First-principles data

With DFT-r2SCAN, we obtain for Ca4PdAg3 (P4/mmm) a Bader partial charge averaged over Ca sites of 1.34 e, a Bader partial charge averaged over Pd sites of -1.50 e and a Bader partial charge averaged over Ag sites of -1.28 e.

With DFT-r2SCAN, we obtain for Na$_2$Mg$_3$F$_8$ (C2/m, No. 12) a Bader partial charge averaged over Na sites of 0.91 e, a Bader partial charge averaged over Mg sites of 1.79 e and a Bader partial charge averaged over F sites of -0.90 e.

Calculations on SrMgAu$_2$Ga (I-4m2, No. 119) with DFT-r2SCAN yield a Bader partial charge averaged over Sr sites of 1.44 e, a Bader partial charge averaged over Mg sites of 1.53 e, a Bader partial charge averaged over Au sites of -1.53 e and a Bader partial charge averaged over Ga sites of 0.10 e.

Calculations on TiPd$_2$Cu (I4/mmm, No. 139) with DFT-r2SCAN yield a Bader partial charge averaged over Ti sites of 1.54 e, a Bader partial charge averaged over Pd sites of -0.72 e and a Bader partial charge averaged over Cu sites of -0.11 e.

Calculations on Mg$_4$Ag$_5$ (Immm, No. 71) with DFT-r2SCAN yield a Bader partial charge averaged over Mg sites of 1.50 e and a Bader partial charge averaged over Ag sites of -1.20 e.

Calculations on Fr$_2$HCl (R-3m, No. 166) with r2SCAN+rVV10 yield a Bader partial charge averaged over Fr sites of 0.81 e, a Bader partial charge averaged over H sites of -0.76 e and a Bader partial charge averaged over Cl sites of -0.86 e.

Calculations on CaAu$_4$Ge$_2$ (C2/m, No. 12) with DFT-r2SCAN yield a Bader partial charge averaged over Ca sites of 1.49 e, a Bader partial charge averaged over Au sites of -0.48 e and a Bader partial charge averaged over Ge sites of 0.22 e.

With DFT-r2SCAN, we obtain for Y$_2$Ni$_3$GaGe$_4$ (P-4m2, No. 115) a Bader partial charge averaged over Y sites of 1.72 e, a Bader partial charge averaged over Ni sites of -0.54 e, a Bader partial charge averaged over Ga sites of 0.14 e and a Bader partial charge averaged over Ge sites of -0.49 e.

Calculations on Mg14FeVO16 (Pmmm) with r2SCAN+U yield a Bader partial charge averaged over Mg sites of 1.74 e, a Bader partial charge averaged over Fe sites of 1.39 e, a Bader partial charge averaged over V sites of 1.46 e and a Bader partial charge averaged over O sites of -1.70 e.

Calculations on TaVIr$_2$ (P4/mmm, No. 123) with DFT-r2SCAN yield a Bader partial charge averaged over Ta sites of 1.46 e, a Bader partial charge averaged over V sites of 1.15 e and a Bader partial charge averaged over Ir sites of -1.30 e.

With DFT-r2SCAN, we obtain for PbVO2(PO4) (P21/c) a Bader partial charge averaged over Pb sites of 1.59 e, a Bader partial charge averaged over V sites of 2.32 e, a Bader partial charge averaged over P sites of 3.86 e and a Bader partial charge averaged over O sites of -1.30 e.

Calculations on La2RhAg (R3m) with DFT-r2SCAN yield a Bader partial charge averaged over La sites of 1.33 e, a Bader partial charge averaged over Rh sites of -1.69 e and a Bader partial charge averaged over Ag sites of -0.98 e.

Calculations on SrDy$_2$S$_4$ (Pnma, No. 62) with DFT-r2SCAN yield a Bader partial charge averaged over Sr sites of 1.56 e, a Bader partial charge averaged over Dy sites of 1.97 e and a Bader partial charge averaged over S sites of -1.38 e.

Calculations on C18H16N6 (P21/c) with r2SCAN+rVV10 yield a Bader partial charge averaged over C sites of 0.35 e, a Bader partial charge averaged over H sites of 0.09 e and a Bader partial charge averaged over N sites of -1.29 e.

With DFT-r2SCAN, we obtain for CrNiAl$_{12}$ (Amm2, No. 38) a Bader partial charge averaged over Cr sites of -2.67 e, a Bader partial charge averaged over Ni sites of -3.72 e and a Bader partial charge averaged over Al sites of 0.53 e.

Calculations on V$_4$MoRu$_3$ (Pmmm, No. 47) with DFT-r2SCAN yield a Bader partial charge averaged over V sites of 1.01 e, a Bader partial charge averaged over Mo sites of -0.48 e and a Bader partial charge averaged over Ru sites of -1.18 e.